formula	symmetry	system	theory	remark	result	lab value
gamma-trigermanium tetranitride	-	-	LDA	doubtful: it includes the strain energy of another functional's geometry	ΔEf -0.3 eV/atom	Ge3N4 (phase not stated): formation enthalpy = -15.1 kcal/mol (298 K)
Mg2SnSiN4	I-4	+1.5% uniaxial strain along [100], other dimensions held	PET-OMat-S+D3(BJ) (machine-learned potential)	-	lowest zone-centre optic mode frequency (negative when imaginary) 220.5 cm⁻¹	-